First-principles data

1. a Si vacancy near the interface of SiO2 on the polar faces of 4H-SiC, 0.7 Å into the 4H-SiC from interface 1, the Si face, (0001), of 4H-SiC against SiO2, at a site bonded to 3 C + 1 O: TASK (remark: one site in one model; a metastable level in HSE06; the defect moves or rebonds away from this site; includes a wider rearrangement of the stack; not converged with the cell's size; the same calculation in HSE06 missed its lab check) E(+1/-2) − E_V in terms of the 4H-SiC valence band edge 1.68 eV
2. V_O near the Al2O3/4H-SiC(0001) interface, interface 2, 4H-SiC (000-1) (C face)/amorphous Al2O3, d = 2.2 Å into the Al2O3, site bonded to 3 Al atoms: HISS (remark: one site in one model; a metastable level in HSE06; includes a wider rearrangement of the stack; not converged with the cell's size; a lower structure may be missing; the same calculation in HSE06 missed its lab check) E(+2/+1) − E_V in terms of the 4H-SiC valence band edge 2.08 eV